r2SCAN run on Cr₆BC₃ (space group #38) finished: plasma frequency = 2.59 eV, rms Fermi velocity = 2.14 ×10⁵ m/s, resistivity times mean free path = 16.4 ×10⁻¹⁶ Ω m², lowest plasma frequency = 1.17 eV, highest plasma frequency = 3.40 eV, resistivity times mean free path along best axis = 9.80 ×10⁻¹⁶ Ω m²
r2SCAN run on ZnMgYLa (space group #99) finished: field gradient Vzz (Mg) = -0.17 ×10²¹ V/m², field gradient's asymmetry (Mg) = 0.00, quadrupole coupling size (Mg) = 0.808 MHz, highest NQR line (Mg) = 0.242 MHz, field gradient Vzz (Zn) = -0.73 ×10²¹ V/m², field gradient's asymmetry (Zn) = 0.00
r2SCAN + SOC run on Nb₂SrS₄ (space group #57) finished: valence spin splitting = 0.00 meV, valence spin splitting coefficient α = 0.00 eV Å, conduction spin splitting = 0.00 meV, conduction spin splitting coefficient α = 0.00 eV Å
r2SCAN+U run on AgCrO2F2 (space group P21/m) finished: hole mass (along b) = 2.4 m_e, hole mass (at 5° from c) = 6.4 m_e, hole mass (at 5° from the normal to the bc plane) = 12 m_e
r2SCAN run on antiperovskite Co₄N finished: wavelength (dip in reflectance) = 490 nm, reflectance (dip in reflectance) = 40 %
r2SCAN run on Zr8C4ON3 (space group R-3m) finished: elastic constant (C11) = 463 GPa, elastic constant (C12) = 125 GPa, elastic constant (C13) = 135 GPa, elastic constant (C33) = 435 GPa, elastic constant (C44) = 174 GPa, elastic constant (C14) = -14.6 GPa
r2SCAN+rVV10 run on HgP₂ (space group #164) finished: hole mass (in the ab plane) = 0.27 m_e, hole mass (along c) = 0.17 m_e
r2SCAN run on SrPdPtAl5 (space group Imm2) finished: elastic constant (C11) = 147 GPa, elastic constant (C12) = 60.9 GPa, elastic constant (C13) = 41.8 GPa, elastic constant (C22) = 163 GPa, elastic constant (C23) = 60.7 GPa, elastic constant (C33) = 142 GPa
r2SCAN + SOC run on Ca₂Te₂O₇ (space group #8) finished: valence spin splitting = 5 meV, conduction spin splitting = 14 meV, conduction spin splitting coefficient α = 0.15 eV Å
r2SCAN+rVV10 run on TiFrPo₂ (space group #15) finished: electron mass (along c) = 0.54 m_e
r2SCAN+U run on MnAsO₄·H₂O (space group #15) finished: electrons per atom (filled shells, Mn 3d) = 4.9, band centre from the valence band top (filled shells, Mn 3d) = -3.13 eV, electrons per atom (filled shells, H 1s) = 0.4, band centre from the valence band top (filled shells, H 1s) = -7.22 eV, electrons per atom (filled shells, As 4s) = 0.5, band centre from the valence band top (filled shells, As 4s) = -8.98 eV
r2SCAN run on MgSr₂O₂Cl₂ (space group #139) finished: mean electron mass = 0.53 m_e